V2NiGa in F-43m by DFT-r2SCAN => density 7.27 g/cm³, energy above competing phases 155 meV/atom, cohesive energy 4.35 eV/atom, states at Fermi level 0.83 per eV per atom
Na2SrCl4 in Cmc21 by DFT-r2SCAN => density 2.61 g/cm³, cohesive energy 3.71 eV/atom
Sc2In4O9 in P-3c1 by r2SCAN+rVV10 => density 6.23 g/cm³, energy above competing phases 37 meV/atom, cohesive energy 5.52 eV/atom
ordered CdTe0.25Se0.25S0.5 in I-4 by r2SCAN+rVV10 => density 5.34 g/cm³, energy above competing phases 16 meV/atom, cohesive energy 2.77 eV/atom